Formula & Symmetry & Method & DOS near EF (about ±0.2 eV) [states/eV per atom] \\
\hline
AgAl5 & C2/m & RPBE & 0.342 \\